| formula | space group | method | result |
|---|---|---|---|
| BiHf$_2$SbTi$_4$ | P$\bar{1}$, no. 2 | r²SCAN | D$_{calc}$ 9.152 g/cm³; mean nearest-neighbour distance 2.843 Å; cell length a 5.592 Å; lattice parameter b 5.593 Å; c 10.39 Å; average bond length from Sb to its 9 closest atoms 2.921 Å |
| AgPdTi$_8$Zn$_2$ | I4/mmm, no. 139 | r²SCAN | D$_{calc}$ 6.185 g/cm³; mean nearest-neighbour distance 2.774 Å; cell length a 4.232 Å; c 21.82 Å; average bond length from Ag to its 12 closest atoms 2.883 Å; average bond length from Pd to its 12 closest atoms 2.883 Å |